Calculated properties

- Fm-3m Au(100) on F-43m CuI(100), fit 2: r²SCAN+rVV10 shortest interfacial contact distance 2.61 angstrom, potential step due to the interface dipole 0.0288 eV
- cubic barium stannate (110) covered by cubic titanium carbide (100), lattice match 4: r²SCAN+rVV10 with HSE06 band edges (remark: this method failed a lab check: a barrier's change between two metals on one substrate) ΦBn -0.304 eV, ΦBp 2.89 eV
- WSSe/Mo0.75W0.25S2 bilayer: r²SCAN+rVV10 with HSE06 band edges (remark: this method failed a lab check: barrier for holes) valence band offset ΔEv (positive if lower in WSSe) -0.882 eV
- cubic silicon (110)/rhombohedral RbLaO2 (10-14), lattice match 2: r²SCAN+rVV10 separation work 0.844 J m⁻², shortest interfacial contact distance 1.64 angstrom, potential step due to the interface dipole 2.45 eV
- cubic aluminum (111)/orthorhombic Ba2ZnSb2 (010): r²SCAN+rVV10 (remark: this method failed a lab check: work of separation) separation work 0.814 J m⁻²
- cubic lead (110)/hexagonal aluminum nitride (11-20): r²SCAN+rVV10 shortest interfacial contact distance 2.48 angstrom, potential step due to the interface dipole -0.0676 eV
- ZnTi3Hf2B8 [R-3m]: r²SCAN G 174 GPa, Young's modulus of elasticity 407 GPa
- Al3Ir [P6_3/mmc], partner: Mg(0001), face: (1 1 0): r²SCAN+rVV10 adhesion energy per unit area on Mg(0001) calculated with r2SCAN+rVV10 1.69 J m⁻², wetting ratio with the magnesium (0001) surface calculated using r2SCAN with the rVV10 van der Waals correction 1.20, γ_int with Mg(0001) (r²SCAN+rVV10) 0.58 J m⁻²
- monolayer MoTe2 on TiS2: r²SCAN+rVV10 unrelaxed W_sep 0.315 J m⁻², vertical separation dz at the interface 3.49 angstrom, contact work function 5.94 eV, shift of the vacuum level caused by the 2D overlayer -0.857 eV
- MoTeS/molybdenum disulfide bilayer: r²SCAN+rVV10 binding energy between the layers 17.7 meV Å⁻², interfacial distance 3.36 angstrom, interface dipole barrier 0.0305 eV
- molybdenum (110)–bixbyite-type indium oxide (110) interface: r²SCAN+rVV10 film–substrate separation 1.23 angstrom
- cubic copper(I) bromide (110)/tetragonal copper indium diselenide (110) heterojunction: r²SCAN+rVV10 with HSE06 band edges valence band offset ΔEv (positive if lower in CuInSe2) -0.230 eV, conduction band offset ΔEc (positive if lower in CuInSe2) 1.22 eV
- orthorhombic disilicon dinitride oxide (010)/cubic silicon (111) heterojunction: r²SCAN+rVV10 with HSE06 band edges valence band offset ΔEv (positive if lower in Si) -2.42 eV, conduction band offset ΔEc (positive if lower in Si) 3.12 eV
- cubic magnesium oxide (100)/cubic carbon (100), lattice match 3: r²SCAN+rVV10 separation work 1.23 J m⁻², shortest interfacial contact distance 1.46 angstrom
- cubic magnesium oxide (100)/cubic lithium zinc nitride (100): r²SCAN+rVV10 separation work 1.44 J m⁻², shortest interfacial contact distance 1.87 angstrom, potential step due to the interface dipole -0.525 eV
- In0.3125Ga0.6875As0.75Sb0.25–AlAs0.5Sb0.5 heterointerface on InP(001): HSE06+SOC conduction band offset ΔEc (positive if lower in In0.3125Ga0.6875As0.75Sb0.25) 0.748 eV, valence band offset ΔEv (positive if lower in AlAs0.5Sb0.5) 0.324 eV, theoretical Eg(In0.3125Ga0.6875As0.75Sb0.25) 0.495 eV, theoretical Eg(AlAs0.5Sb0.5) 1.57 eV